Simulation summary

r2SCAN predicts that YAgAu2 (space group Pmmn) has a volume per atom of 20.0 A^3/atom.
r2SCAN predicts that TlAgFr (space group No. 11) has a volume per atom of 40.1 A^3/atom.
r2SCAN gives CuPt$_4$Ca$_2$Sb$_3$ (space group No. 115) a volume per atom of 21.2 A^3/atom.
r2SCAN gives ZnMn$_2$Hf$_3$ (space group No. 123) a volume per atom of 17.6 A^3/atom.
r2SCAN predicts that Zn$_8$RuSc$_3$ (space group No. 160) has a volume per atom of 15.5 A^3/atom.
r²SCAN+rVV10 gives SnEu$_2$LaN (space group No. 123) a volume per atom of 25.6 A^3/atom.
r2SCAN gives In$_2$Au$_7$CaSi$_2$ (space group No. 12) a volume per atom of 21.3 A^3/atom.
r²SCAN+rVV10 gives ordered CsI$_{0.25}$Br$_{0.75}$ (space group No. 65) a volume per atom of 49.4 A^3/atom.
r²SCAN+U gives VZnMg$_{14}$O$_{16}$ (space group No. 47) a volume per atom of 9.4 A^3/atom.
r2SCAN gives Nb$_4$ZrBa$_3$O$_{15}$ (space group No. 100) a volume per atom of 14.2 A^3/atom.
r2SCAN gives La5ZnGe3 (space group P63/mcm) a volume per atom of 28.0 A^3/atom.
r2SCAN gives CuVGe$_2$ (space group No. 129) a volume per atom of 13.9 A^3/atom.